Simulation summary

| Formula | Space group | Case | Method | Remark | Result |
|---|---|---|---|---|---|
| HfNb2MoC4 | C2/m | - | DFT-PBEsol | - | volume 11.0 Å³ per atom |
| Sc4GeS2 | P21/m | neutral vacancy on the Ge sublattice (V_Ge), supercell size: 28 atoms | DFT-PBEsol | - | density of states within about 0.4 eV of the Fermi level 0.682 states/eV per atom |
| Ga8As5Sb3 | P-4 | Sn-on-As substitution (Sn_As) (site 2 of 4), 1 in every 10 substituted | DFT-r2SCAN | - | lattice constant a 5.862 Å; lattice constant c 11.77 Å; mean distance from the doped site to its 4 nearest neighbours 2.616 Å; change in volume per atom 1.453 % |
| Mg2VIn3S8 | R-3m | neutral interstitial vanadium, 28-atom cell, μi = μi(pure element) | MACE-MPA-0 (machine-learned potential) | - | defect formation energy 0.46 eV |
| Sc3Zn4Al2 | C2/m | (0 1 0)-oriented surface, film 6.5 angstroms in thickness | DFT-HSE06 | doubtful: it includes the strain energy of another functional's geometry | surface energy 1.49 J/m² |
| Hf5MnSb2 | C2/c | neutral vacancy on the Mn sublattice (V_Mn), supercell size: 32 atoms | PBEsol+DMFT | - | largest lasting moment of a d shell in the paramagnet 0.423 μB; largest instantaneous moment of a d shell 2.039 μB |
| Zr6InC | R-3 | (11-20)-oriented surface, film 12.8 angstroms in thickness | r2SCAN+SOC | - | density of states within about 0.2 eV of the Fermi level 1.008 states/eV per atom |
| Cr3B2 | P4/mbm | - | DFT-HSE06 | - | density of states within about 0.2 eV of the Fermi level 0.493 states/eV per atom |
| Pt2Al3 | P-3m1 | Sc-on-Al substitution (Sc_Al) (6-fold site), 1 in every 18 substituted | DFT-r2SCAN | - | density of states within about 0.4 eV of the Fermi level 0.203 states/eV per atom |
| ZrTiPt2Si2 | Pmc21 | Ni-on-Pt substitution (Ni_Pt) (next to 2 Pt, 4 Si, 4 Ti and 2 Zr), 1 in every 8 substituted | OFR2 | doubtful: it includes the strain energy of another functional's geometry | substitution energy 0.61 eV |
| PdAu2Zn5 | C2/m | - | DFT-r2SCAN | - | lattice constant a 5.885 Å; lattice constant b 5.876 Å; lattice constant c 7.458 Å |
| BaLaPd2Ga2 | P-3m1 | - | MACE-MPA-0 (machine-learned potential) | without LO-TO splitting | top optical phonon 156 cm⁻¹ |